Simulation summary

BaCaCu$_{4}$In$_{2}$ (Pmm2, orthorhombic) by DFT-LDA (remark: doubtful: it includes the strain energy of another functional's geometry) → energy relative to the composition-weighted average of CaCu$_{2}$In and BaCu$_{2}$In in their Pmma forms 38.17 meV per atom